Q: What does LAK on r2SCAN geometries give for an O atom (bonded to 2 In and 1 Zn; 2.89 Å from the defect) at an O vacancy holding one H (charge -1; as H on metal; the missing O was bonded to 2 In and 1 Ga; nearest metals Ga at 1.6 Å, In at 2.3 Å, Ga at 3.3 Å, In at 3.6 Å and In at 3.7 Å) in reduced-density amorphous InGaZnO4 (ρ = 4.75 g cm⁻³) (remark: such values missed their lab check; a learned potential made the glass; metals trap two of the electrons, and in HSE06 such forms are almost never as stable as charge +1)?
A: The oxygen-17 quadrupolar coupling C_Q is 4.64 MHz.

Task: estimate the r2SCAN with semicore states result for an O atom (bonded to 1 In and 2 Ga at 1.83 to 2.12 Å) in amorphous indium gallium zinc oxide with an atomic ratio of In:Ga:Zn = 2:2:1 (melt-quench model no. 4, without defects) (remark: such values missed their lab check; a learned potential made the glass).
Answer: oxygen-17 quadrupolar coupling C_Q 4.86 MHz

Q: What does r²SCAN give for an O atom (bonded to 2 In and 1 Ga; 2.62 Å from the defect) at interstitial H (charge -1; as H on metal; nearest metals In at 1.8 Å, In at 2.2 Å, Ga at 2.6 Å, In at 2.8 Å and In at 3.4 Å) in amorphous indium gallium zinc oxide with an atomic ratio of In:Ga:Zn = 3:1:1 (remark: such values missed their lab check; a learned potential made the glass; usually not the lowest form at this charge; includes a lasting rearrangement of the glass)?
A: The oxygen-17 quadrupolar coupling C_Q is 5.49 MHz and the η (EFG) is 0.43.

Q: What does HSE06 on r2SCAN geometries give for an O atom (bonded to 1 In, 1 Ga and 2 Zn; 2.80 Å from the defect) at an O vacancy (charge +2; the missing O was bonded to 1 In, 1 Ga and 1 Zn; nearest metals In at 2.2 Å, Zn at 2.3 Å, Ga at 2.8 Å, Zn at 3.1 Å and Zn at 3.4 Å) in amorphous indium gallium zinc oxide with an atomic ratio of In:Ga:Zn = 1:1:4 (remark: such values missed their lab check; a learned potential made the glass)?
A: The oxygen-17 quadrupolar coupling C_Q is 2.69 MHz.

Q: What does LAK on r2SCAN geometries give for an O atom (bonded to 3 In and 1 Zn; 3.32 Å from the defect) at an O vacancy holding one H (charge +1; as H on metal; the missing O was bonded to 1 In and 3 Zn; nearest metals Zn at 1.9 Å, Zn at 2.0 Å, Zn at 2.2 Å, In at 2.4 Å and Zn at 3.0 Å) in amorphous In-Zn oxide (In:Zn = 1:1) (remark: such values missed their lab check; a learned potential made the glass)?
A: The oxygen-17 quadrupolar coupling C_Q is -1.90 MHz.

Q: What does r²SCAN give for an O atom (bonded to 3 In and 1 Ga; 2.79 Å from the defect) at an O vacancy holding one H (charge +1; as H on metal; the missing O was bonded to 4 In; nearest metals In at 2.0 Å, In at 2.3 Å, In at 2.6 Å, In at 2.6 Å and In at 3.5 Å) in amorphous indium gallium zinc oxide with an atomic ratio of In:Ga:Zn = 4:1:1 (remark: such values missed their lab check; a learned potential made the glass)?
A: The oxygen-17 quadrupolar coupling C_Q is 4.02 MHz and the η (EFG) is 0.56.

Task: estimate the r²SCAN result for an O atom (bonded to 3 Ga; 3.87 Å from the defect) at interstitial H (charge -1; as H on metal; nearest metals Ga at 1.6 Å, Ga at 2.8 Å, Ga at 2.9 Å, Ga at 3.0 Å and Ga at 3.2 Å) in am-Ga2O3 (remark: such values missed their lab check; a learned potential made the glass; usually not the lowest form at this charge).
Answer: oxygen-17 quadrupolar coupling C_Q 5.36 MHz and η (EFG) 0.16

Task: estimate the HSE06 on r2SCAN geometries result for an O atom (bonded to 3 Ga; 2.44 Å from the defect) at interstitial H (charge -1; as H on metal; nearest metals Zn at 1.5 Å, Ga at 2.1 Å, In at 3.3 Å, Zn at 3.4 Å and Ga at 3.5 Å) in amorphous indium gallium zinc oxide with an atomic ratio of In:Ga:Zn = 1:2:1 (remark: such values missed their lab check; a learned potential made the glass; usually not the lowest form at this charge; includes a lasting rearrangement of the glass).
Answer: oxygen-17 quadrupolar coupling C_Q 7.18 MHz

Task: estimate the HSE06 on r2SCAN geometries result for an O atom (bonded to 4 In; 2.85 Å from the defect) at interstitial H (charge -1; as H on metal; nearest metals In at 1.9 Å, In at 1.9 Å, Zn at 2.8 Å, Zn at 2.9 Å and In at 3.1 Å) in a-In-Zn-O (cation ratio In:Zn = 5:1) (remark: such values missed their lab check; a learned potential made the glass; usually not the lowest form at this charge; includes a lasting rearrangement of the glass).
Answer: oxygen-17 quadrupolar coupling C_Q 1.55 MHz

Q: What does LAK on r2SCAN geometries give for an O atom (neighbours Ga at 1.90 Å (which has 3 O), In at 2.21 Å (5 O), In at 2.35 Å (6 O), In at 2.41 Å (6 O); 2.64 Å from the defect) at interstitial H (charge -1; as H on metal; nearest metals Ga at 1.6 Å, Ga at 2.1 Å, Zn at 2.9 Å, Ga at 3.2 Å and Ga at 3.2 Å) in amorphous indium gallium zinc oxide with an atomic ratio of In:Ga:Zn = 2:1:2 (remark: such values missed their lab check; a learned potential made the glass; usually not the lowest form at this charge)?
A: The oxygen-17 quadrupolar coupling C_Q is -3.45 MHz and the η (EFG) is 0.13.

Q: What does HSE06 on r2SCAN geometries give for an O atom (bonded to 4 In; 3.99 Å from the defect) at an O vacancy holding two H (charge 0; as two H on metals; the missing O was bonded to 3 In and 1 Zn; nearest metals In at 1.9 Å, In at 2.5 Å, In at 2.5 Å, Zn at 2.6 Å and In at 3.6 Å) in amorphous indium gallium zinc oxide with an atomic ratio of In:Ga:Zn = 5:1:3 (remark: such values missed their lab check; a learned potential made the glass; the sign means little, as η is near 1)?
A: The oxygen-17 quadrupolar coupling C_Q is 3.28 MHz.

Q: What does LAK on r2SCAN geometries give for an O atom (bonded to 3 In and 1 Ga; to 2 In and 1 Ga without the defect; 2.49 Å from the defect) at interstitial H (charge -1; as H on metal; nearest metals Zn at 1.8 Å, In at 2.0 Å, In at 2.1 Å, Zn at 3.2 Å and In at 3.3 Å) in amorphous indium gallium zinc oxide with an atomic ratio of In:Ga:Zn = 10:1:1 (remark: such values missed their lab check; a learned potential made the glass; usually not the lowest form at this charge)?
A: The oxygen-17 quadrupolar coupling C_Q is 2.02 MHz.

Task: estimate the r²SCAN result for an O atom (bonded to 1 In, 1 Ga and 2 Zn at 1.91 to 2.15 Å) (the higher in coupling of 2 such) in amorphous indium gallium zinc oxide with an atomic ratio of In:Ga:Zn = 1:1:2 (melt-quench model no. 4, without defects) (remark: such values missed their lab check; a learned potential made the glass).
Answer: oxygen-17 quadrupolar coupling C_Q 2.45 MHz and η (EFG) 0.76

Q: What does HSE06 on r2SCAN geometries give for an O atom (bonded to 2 In and 1 Ga at 1.86 to 2.18 Å) in amorphous indium gallium zinc oxide with an atomic ratio of In:Ga:Zn = 2:1:1 (melt-quench model no. 6, without defects) (remark: such values missed their lab check; a learned potential made the glass)?
A: The oxygen-17 quadrupolar coupling C_Q is 5.24 MHz.

Q: What does r²SCAN give for an O atom (bonded to 1 Ga and 2 Zn; 1.73 Å from the defect) at interstitial H (charge +1; as a hydroxyl; nearest metals Ga at 2.4 Å, Ga at 2.6 Å, Zn at 2.6 Å, Zn at 2.6 Å and Zn at 2.6 Å) in amorphous Ga-Zn oxide (Ga:Zn = 1:1) (remark: such values missed their lab check; a learned potential made the glass; includes a lasting rearrangement of the glass)?
A: The oxygen-17 quadrupolar coupling C_Q is 3.94 MHz and the η (EFG) is 0.53.